Calculated properties

- Cl at the (101̄2)[12̄10] symmetric tilt boundary in hexagonal close-packed Ru, substitutional at Ru site, 5.84 solute atoms/nm²: DFT-r2SCAN min. Cl-Ru interatomic distance, d_min 2.34 angstrom, smallest distance between two Cl atoms 2.70 angstrom, Bader charge q_B of the Cl impurity -0.54 e, change in grain boundary normal expansion with respect to the clean boundary 0.02 angstrom
- substitutional Cl on Ru sites at the Σ3 (112)[11̄0] STGB in CsCl-structured RuAl, solute coverage of 2.29 nm⁻²: DFT-r2SCAN min. Cl-Ru interatomic distance, d_min 2.36 angstrom, min. Cl-Al interatomic distance, d_min 2.42 angstrom, Bader charge q_B of the Cl impurity -0.86 e, change in grain boundary normal expansion with respect to the clean boundary 0.08 angstrom